Computed values

In₂RuO₅ (C2/c)
functional: r2SCAN meta-GGA
heat of formation: -1.5 eV atom⁻¹

Fe4CuAl8 (I4/mmm), no spin
functional: r2SCAN meta-GGA
heat of formation: -0.2 eV atom⁻¹

CuMnTeS (P3m1)
functional: r2SCAN meta-GGA
heat of formation: -0.5 eV atom⁻¹

Li₂CuVO₄ (Pc)
functional: r2SCAN+U
heat of formation: -2.1 eV atom⁻¹

LaFe₂SbO₆ (Cmc2₁)
functional: r2SCAN meta-GGA
heat of formation: -2.1 eV atom⁻¹

SiB2CS2 (R3m)
functional: r2SCAN+rVV10
heat of formation: -0.4 eV atom⁻¹

Al₂ZrN₃ (P6₃mc)
functional: r2SCAN meta-GGA
heat of formation: -1.6 eV atom⁻¹

CuSnP (P3̄m1)
functional: r2SCAN+rVV10
heat of formation: 0.0 eV atom⁻¹

Fe₂Al₃ (I4/mmm)
functional: r2SCAN meta-GGA
heat of formation: -0.2 eV atom⁻¹

CaAg₂HfO₄ (C2/m)
functional: r2SCAN meta-GGA
heat of formation: -2.3 eV atom⁻¹

CoPd₅Sb₃ (Amm2)
functional: r2SCAN meta-GGA
heat of formation: -0.3 eV atom⁻¹

YW₄B (Pmmn)
functional: r2SCAN meta-GGA
heat of formation: -0.1 eV atom⁻¹

Co₇PtB (F4̄3m)
functional: r2SCAN meta-GGA
heat of formation: 0.1 eV atom⁻¹

BaMgVF6 (Pbcn)
functional: r2SCAN+U
heat of formation: -3.7 eV atom⁻¹

Ga₂MoO₆ (P2₁/c)
functional: r2SCAN meta-GGA
heat of formation: -2.1 eV atom⁻¹

WNi₃P₅ (Pm)
functional: r2SCAN+rVV10
heat of formation: -0.5 eV atom⁻¹